## TlSCN (Pbcm)
r2SCAN, of the electrons alone, at long wavelengths results
index of refraction (n): 2.106
n_max − n_min: 0.245

## calcium zirconium trioxide (R3c)
r2SCAN, of the electrons alone, at long wavelengths results
index of refraction (n): 2.034
n_max − n_min: 0.040
measured: CaZrO3 (orthorhombic perovskite, Pnma): refractive index 2.06 (at 589 nm, greatest principal value)

## Li2NaSb (I-4m2)
r2SCAN, of the electrons alone, at long wavelengths results
index of refraction (n): 2.848
n_max − n_min: 0.008

## Mo2WTe2O15 (Cc)
r2SCAN, of the electrons alone, at long wavelengths results
index of refraction (n): 2.318
n_max − n_min: 0.205

## lithium metahafnate (C2/c)
r2SCAN, of the electrons alone results
index of refraction (n): 1.928
n_max − n_min: 0.127

## LiUO5B (P1)
PBEsol, of the electrons alone, at long wavelengths results
index of refraction (n): 2.020
n_max − n_min: 0.322

## BeLiBO3 (P-1)
r2SCAN, of the electrons alone, at long wavelengths results
index of refraction (n): 1.618
n_max − n_min: 0.079

## Cu2KAsS4 (I-42m)
r2SCAN, of the electrons alone, at long wavelengths results
index of refraction (n): 2.777
n_max − n_min: 0.186

## Cs6W2MoO12 (C2/m)
r2SCAN, of the electrons alone, at long wavelengths results
index of refraction (n): 1.638
n_max − n_min: 0.028

## K2ZrB2O6 (R-3m)
r2SCAN, of the electrons alone, at long wavelengths results
index of refraction (n): 1.744
n_max − n_min: 0.167

## LaCs3I4Br2 (P-4)
r2SCAN, of the electrons alone, at long wavelengths results
index of refraction (n): 1.769
n_max − n_min: 0.026

## K2NiF4-type ZrBa2S4
r2SCAN, of the electrons alone, at long wavelengths results
index of refraction (n): 2.524
n_max − n_min: 0.134

## rock-salt burnt lime
r2SCAN, of the electrons alone, at long wavelengths results
index of refraction (n): 1.877
n_max − n_min: 0.000
measured: refractive index 1.838 (cubic, at 589 nm, 298 K)

## Mg5Ca7Te4O24 (R3)
r2SCAN, of the electrons alone, at long wavelengths results
index of refraction (n): 1.851
n_max − n_min: 0.006

## disodium sulfate (C2)
HSE06, of the electrons alone, at long wavelengths results
index of refraction (n): 1.427
n_max − n_min: 0.013
measured: Na2SO4 (orthorhombic, Fddd): refractive index 1.484; Na2SO4 (thenardite, Fddd): size of the birefringence 0.013

## BeAc2O4 (P2_1/c)
r2SCAN, of the electrons alone, at long wavelengths results
index of refraction (n): 2.075
n_max − n_min: 0.043

## titanyl fluoride (P-6m2)
r2SCAN, of the electrons alone, at long wavelengths results
index of refraction (n): 1.733
n_max − n_min: 0.201

## SnCdNa2S4 (Pc)
r2SCAN, of the electrons alone, at long wavelengths results
index of refraction (n): 2.021
n_max − n_min: 0.038

## Th4B12O36P4 (P-1)
r2SCAN, of the electrons alone, at long wavelengths results
index of refraction (n): 1.610
n_max − n_min: 0.112

## AgCs3O (P6_3/mmc)
r2SCAN, of the electrons alone results
index of refraction (n): 2.181
n_max − n_min: 0.085

## anatase-type zirconium(IV) oxide
r2SCAN, of the electrons alone, at long wavelengths results
index of refraction (n): 2.030
n_max − n_min: 0.038
measured: ZrO2 (baddeleyite, P21/c): size of the birefringence 0.07 (single crystal, at 589 nm); ZrO2 (phase not stated): refractive index 2.19

## caesium hexafluorobismuthate (R-3)
r2SCAN, of the electrons alone, at long wavelengths results
index of refraction (n): 1.489
n_max − n_min: 0.013

## KNO (C2/c)
r2SCAN, of the electrons alone, at long wavelengths results
index of refraction (n): 1.584
n_max − n_min: 0.257

## Rb3Ta3O12B2 (P-62m)
r2SCAN, of the electrons alone, at long wavelengths results
index of refraction (n): 2.000
n_max − n_min: 0.049

## scheelite-type silver pertechnetate
r2SCAN, of the electrons alone, at long wavelengths results
index of refraction (n): 2.262
n_max − n_min: 0.048

## Li2PoF6 (P-31m)
r2SCAN, of the electrons alone, at long wavelengths results
index of refraction (n): 1.598
n_max − n_min: 0.003

## Ta2LaNaO7 (I-4m2)
r2SCAN, of the electrons alone, at long wavelengths results
index of refraction (n): 1.940
n_max − n_min: 0.185

## SnLiP (R3m)
r2SCAN, of the electrons alone results
index of refraction (n): 3.054
n_max − n_min: 0.617

## Sc2WO6 (Pnma)
r2SCAN, of the electrons alone, at long wavelengths results
index of refraction (n): 2.217
n_max − n_min: 0.064

## ScLiS2 (P3m1)
r2SCAN, of the electrons alone, at long wavelengths results
index of refraction (n): 2.327
n_max − n_min: 0.421

## CdLi2SiO4 (I-42m)
r2SCAN, of the electrons alone, at long wavelengths results
index of refraction (n): 1.766
n_max − n_min: 0.058

## Sc2CF2 (P-3m1)
r2SCAN, of the electrons alone, at long wavelengths results
index of refraction (n): 2.532
n_max − n_min: 0.978